| Formula | System | Functional | Remark | Result |
|---|---|---|---|---|
| a-In–Ga–Zn–O with cation ratio In:Ga:Zn = 5:1:6 | O atom (bonded to 2 In, 1 Ga and 1 Zn at 1.93 to 2.22 Å), pristine, quenched model 3 | HSE06 on r²SCAN geometries | such values missed their lab check; a learned potential made the glass; the sign means little, as η is near 1 | NQCC C_Q for ¹⁷O -2.23 MHz |
| amorphous InGaZnO4 of low density (5.24 g/cm³) | O atom (bonded to 2 Ga and 1 Zn at 1.83 to 2.08 Å), defect-free, quenched sample 7 | HSE06 on r²SCAN geometries | such values missed their lab check; a learned potential made the glass | NQCC C_Q for ¹⁷O 4.89 MHz |
| a-In–Ga–Zn–O with cation ratio In:Ga:Zn = 1:2:1 | O atom (bonded to 1 In and 2 Ga; 3.98 Å from the defect) at an O vacancy (charge 0; the missing O was bonded to 1 Ga and 3 Zn; nearest metals Zn at 1.5 Å, Zn at 1.6 Å, Zn at 1.6 Å, Ga at 2.7 Å and In at 3.5 Å) | HSE06 on r²SCAN geometries | such values missed their lab check; a learned potential made the glass | NQCC C_Q for ¹⁷O 5.38 MHz |
| amorphous In-Ga-Zn oxide (In:Ga:Zn = 1:1:2) | O atom (bonded to 2 In and 2 Zn at 1.94 to 2.14 Å), defect-free, quenched sample 3 | r2SCAN meta-GGA | such values missed their lab check; a learned potential made the glass | NQCC C_Q for ¹⁷O 2.65 MHz; EFG asymmetry parameter η 0.78 |
| amorphous In-Ga oxide (In:Ga = 1:2) | O atom (bonded to 3 Ga; 3.09 Å from the defect) at interstitial H (charge -1; as a hydroxyl; nearest metals Ga at 2.3 Å, Ga at 2.6 Å, Ga at 2.7 Å, In at 2.8 Å and Ga at 3.1 Å) | r2SCAN meta-GGA | such values missed their lab check; a learned potential made the glass; metals trap two of the electrons, and in HSE06 such forms are almost never as stable as charge +1; includes a lasting rearrangement of the glass | NQCC C_Q for ¹⁷O 4.12 MHz; EFG asymmetry parameter η 0.35 |
| amorphous In-Ga-Zn oxide (In:Ga:Zn = 2:1:1) | O atom (bonded to 1 In and 2 Ga; 2.79 Å from the defect) at an O vacancy (charge +2; the missing O was bonded to 1 In, 1 Ga and 2 Zn; nearest metals Zn at 1.9 Å, Ga at 2.0 Å, In at 2.0 Å, Zn at 2.7 Å and Zn at 3.7 Å) | r2SCAN meta-GGA | such values missed their lab check; a learned potential made the glass; includes a lasting rearrangement of the glass | NQCC C_Q for ¹⁷O 5.16 MHz; EFG asymmetry parameter η 0.89 |
| amorphous ternary oxide containing gallium and zinc in a mole ratio of 1 to 2 | O atom (bonded to 4 Zn at 1.95 to 2.02 Å), pristine, quenched model 2 | r2SCAN meta-GGA | such values missed their lab check; a learned potential made the glass | NQCC C_Q for ¹⁷O 3.98 MHz; EFG asymmetry parameter η 0.44 |
| amorphous In-Ga-Zn oxide (In:Ga:Zn = 3:2:1) | O atom (bonded to 2 In and 2 Zn; 3.39 Å from the defect) at an O vacancy holding one H (charge -1; as H on metal; the missing O was bonded to 2 In, 1 Ga and 1 Zn; nearest metals Ga at 2.1 Å, In at 2.1 Å, Zn at 2.4 Å, In at 2.5 Å and In at 3.6 Å) | r2SCAN meta-GGA | such values missed their lab check; a learned potential made the glass; metals trap two of the electrons, and in HSE06 such forms are almost never as stable as charge +1; includes a lasting rearrangement of the glass; the sign means little, as η is near 1 | NQCC C_Q for ¹⁷O 1.45 MHz; EFG asymmetry parameter η 0.96 |
| a-In–Ga–Zn–O with cation ratio In:Ga:Zn = 1:3:6 | O atom (bonded to 1 Ga and 3 Zn; 2.78 Å from the defect) at interstitial H (charge -1; as a hydroxyl; nearest metals Zn at 2.5 Å, Zn at 2.5 Å, Zn at 2.6 Å, Zn at 2.8 Å and Zn at 3.0 Å) | LAK on r²SCAN geometries | such values missed their lab check; a learned potential made the glass; it may ionize in a larger cell; metals trap two of the electrons, and in HSE06 such forms are almost never as stable as charge +1; the sign means little, as η is near 1 | NQCC C_Q for ¹⁷O 2.57 MHz |
| amorphous In-Ga-Zn oxide (In:Ga:Zn = 10:1:1) | O atom (bonded to 4 In; 2.74 Å from the defect) (the higher in coupling of 2 such) at an O vacancy holding one H (charge +1; as H on metal; the missing O was bonded to 4 In; nearest metals In at 2.2 Å, In at 2.2 Å, In at 2.3 Å, In at 2.3 Å and In at 3.4 Å) | r2SCAN meta-GGA | such values missed their lab check; a learned potential made the glass | NQCC C_Q for ¹⁷O 2.93 MHz; EFG asymmetry parameter η 0.73 |
| amorphous In-Ga-Zn oxide (In:Ga:Zn = 2:2:1) | O atom (bonded to 2 In and 2 Ga; 2.41 Å from the defect) at interstitial H (charge -1; as H on metal; nearest metals In at 2.0 Å, Ga at 2.1 Å, In at 2.2 Å, Ga at 2.6 Å and Ga at 3.0 Å) | r2SCAN meta-GGA | such values missed their lab check; a learned potential made the glass; usually not the lowest form at this charge | NQCC C_Q for ¹⁷O 2.63 MHz; EFG asymmetry parameter η 0.73 |
| a-In–Ga–Zn–O with cation ratio In:Ga:Zn = 1:3:2 | O atom (bonded to 2 Ga and 2 Zn; 3.95 Å from the defect) at an O vacancy holding two H (charge 0; as two H on metals; the missing O was bonded to 1 In, 1 Ga and 2 Zn; nearest metals Zn at 1.7 Å, Ga at 1.9 Å, Zn at 2.3 Å, In at 2.4 Å and Zn at 3.5 Å) | r2SCAN meta-GGA | such values missed their lab check; a learned potential made the glass | NQCC C_Q for ¹⁷O 1.25 MHz; EFG asymmetry parameter η 0.85 |